We ran r2SCAN meta-GGA on an In atom (bonded to 5 O; 3.41 Å from the defect) at interstitial H (charge +1; as a hydroxyl; nearest metals Ga at 2.4 Å, In at 2.7 Å, Ga at 3.0 Å, Zn at 3.1 Å and Ga at 3.4 Å) in amorphous In-Ga-Zn oxide (In:Ga:Zn = 1:4:1) (remark: such values missed their lab check, which had only other elements; a learned potential made the glass) and found that its quadrupole coupling C_Q of ¹¹⁵In is 133 MHz and its field-gradient asymmetry η is 0.63.

We ran HSE06 on r²SCAN geometries on an In atom (bonded to 5 O; to 6 O without the defect; 2.80 Å from the defect) at an O vacancy (charge +2; the missing O was bonded to 2 In, 1 Ga and 1 Zn; nearest metals Ga at 1.6 Å, Zn at 2.1 Å, In at 2.6 Å, In at 2.8 Å and Zn at 3.4 Å) in amorphous In-Ga-Zn-O (In:Ga:Zn = 2:1:2) (remark: such values missed their lab check, which had only other elements; a learned potential made the glass; the sign means little, as η is near 1) and found that its quadrupole coupling C_Q of ¹¹⁵In is -272 MHz.

When an In atom (bonded to 5 O at 2.07 to 2.23 Å) in amorphous In-Ga oxide (In:Ga = 2:1) (defect-free, quenched sample 8) is calculated with LAK on r²SCAN geometries (remark: such values missed their lab check, which had only other elements; a learned potential made the glass; the sign means little, as η is near 1), the quadrupole coupling C_Q of ¹¹⁵In is 144 MHz.

We ran LAK on r²SCAN geometries on an In atom (bonded to 5 O at 2.04 to 2.28 Å) in amorphous In-Ga-Zn oxide (In:Ga:Zn = 2:1:3) (defect-free, quenched sample 3) (remark: such values missed their lab check, which had only other elements; a learned potential made the glass) and found that its quadrupole coupling C_Q of ¹¹⁵In is -214 MHz.